Computed values

| formula | symmetry | system | method | remark | result |
|---|---|---|---|---|---|
| Y4CdAuZn2 | P2/m | 2 + 2 superlattice | DFT (r2SCAN) | - | DOS within ~0.4 eV of EF 0.678 states/eV per atom |
| IrCrNb2 | P4/mmm, #123 | - | BLYP | - | DOS within ~0.4 eV of EF 0.764 states/eV per atom |
| TiNbMoRu4Ag | P4mm | 2 + 2 superlattice | DFT (r2SCAN) | - | DOS within ~0.4 eV of EF 0.482 states/eV per atom |
| CuNiLa2As2 | P-6m2, #187 | - | AM05 | - | DOS within ~0.4 eV of EF 0.653 states/eV per atom |
| NiTi3 | Pm-3n, #223 | - | DFT (PBEsol) | - | DOS within ~0.4 eV of EF 1.301 states/eV per atom |
| Pd4YCaSi2P2 | P4mm, #99 | superlattice with 1/1 periodicity | BLYP | doubtful: the k-mesh, or the interpolation on it, may be too coarse | DOS within ~0.4 eV of EF 0.413 states/eV per atom |
| PdHf4 | I4/mmm, #139 | - | DFT (PBEsol) | - | DOS within ~0.4 eV of EF 1.015 states/eV per atom |
| MoSnO4 | I41md, #109 | - | DFT (LDA) | - | DOS within ~0.4 eV of EF 0.381 states/eV per atom; spin polarization near EF 11.72 %; largest local spin magnetic moment μ_spin 1.426 μB |
| Pt6CoFe | R-3m, #166 | superlattice with 2/2 periodicity | DFT (PBEsol) | - | DOS within ~0.4 eV of EF 1.224 states/eV per atom; spin polarization near EF -39.69 %; largest local spin magnetic moment μ_spin 3.106 μB; MCA energy (positive for easy-axis anisotropy) 0.082 meV per atom; magnetocrystalline anisotropy constant K (K > 0 for an easy axis) 0.930 MJ/m³; M_orb for the most magnetic atomic species 0.080 μB |
| NbTaB3 | Amm2, #38 | superlattice with 1/1 periodicity | DFT (LDA) | - | DOS within ~0.4 eV of EF 0.276 states/eV per atom |
| TiZrSi4 | C2/m, #12 | superlattice with 2/2 periodicity | vdW-DF2 | - | DOS within ~0.4 eV of EF 0.298 states/eV per atom |
| AlB2-type MoB2 | - | - | DFT (PBEsol) | - | DOS within ~0.4 eV of EF 0.483 states/eV per atom |